First-principles data

The reaction O-H* + AlH3(NMe3) → O-AlH2(NMe3)* + H2 (first ligand exchange) on α-cristobalite SiO2(101) with 4.9 single silanols per nm² (1.63 nm² cell) was studied in transition-state theory on HSE06-D3(BJ)//r2SCAN+rVV10 (remark: r2SCAN+rVV10 missed its lab check on barriers), where its log10 k for the surface reaction of the adsorbed reactant (k in s⁻¹, 300 °C) equals 8.0 and its log10 k for the surface reaction of the adsorbed reactant (k in s⁻¹, 400 °C) equals 8.6.